Calculated properties

DFT-LDA run on monoclinic AuBi2In6(110) slab in No. 10, 7.6 Å film (remark: doubtful: it includes the strain energy of another functional's geometry) finished: surface energy per unit area = 0.45 J/m2
MACE-MPA-0+D3(BJ) (machine-learned potential) run on trigonal KP2RbZn2(11-20) slab in No. 164, 6.1 Å film finished: surface energy per unit area = 0.70 J/m2
MACE-MPA-0 (machine-learned potential) run on Li2Cu2TiS4 in I-42m, (001) surface, 22.5 Å film finished: surface energy per unit area = 0.37 J/m2
EAM (force field) run on tetragonal Ag7Cu3(110) slab in No. 123, 6.0 Å film finished: surface energy per unit area = 1.03 J/m2
PET-OMat-S (machine-learned potential) run on CdVO3 in Pnma, (100) surface, 21.4 Å film finished: surface energy per unit area = 0.60 J/m2
HISS run on hexagonal In3RhSn2Sr3(10-10) slab in No. 189, 20.0 Å film (remark: doubtful: it includes the strain energy of another functional's geometry) finished: surface energy per unit area = 0.69 J/m2
HSE06 hybrid DFT run on monoclinic Cd4HgS3Te2(010) slab in No. 8, 8.6 Å film finished: surface energy per unit area = 0.25 J/m2
MACE-MPA-0 (machine-learned potential) run on tetragonal GeIn2STe2(110) slab in No. 107, 11.8 Å film finished: surface energy per unit area = 0.04 J/m2
PET-MAD-S 1.6 (machine-learned potential) run on orthorhombic Cl3RbSr(001) slab in No. 62, 11.4 Å film finished: surface energy per unit area = 0.30 J/m2
r2SCAN meta-GGA run on monoclinic Al2Cu4Sr3(110) slab in No. 12, 12.0 Å film finished: surface energy per unit area = 0.97 J/m2
MACE-MPA-0 (machine-learned potential) run on orthorhombic La2N3OTa(100) slab in No. 71, 7.9 Å film finished: surface energy per unit area = 0.97 J/m2
vdW-DF3-opt1 run on tetragonal Ba3Sn2(100) slab in No. 96, 6.5 Å film (remark: doubtful: it includes the strain energy of another functional's geometry) finished: surface energy per unit area = 0.61 J/m2
MACE-MPA-0 (machine-learned potential) run on tetragonal Br2Cl4Rb2Ru(100) slab in No. 139, 14.2 Å film finished: surface energy per unit area = 0.09 J/m2
rev-vdW-DF2 run on trigonal CNNbTa(11-20) slab in No. 156, 7.4 Å film (remark: doubtful: it includes the strain energy of another functional's geometry) finished: surface energy per unit area = 3.15 J/m2
DFT-LDA run on monoclinic CSi3Sn2(010) slab in No. 8, 7.7 Å film (remark: doubtful: it includes the strain energy of another functional's geometry) finished: surface energy per unit area = 1.19 J/m2
PET-MAD-S 1.6 (machine-learned potential) run on PdSn in Pnma, (110) surface, 6.6 Å film finished: surface energy per unit area = 1.15 J/m2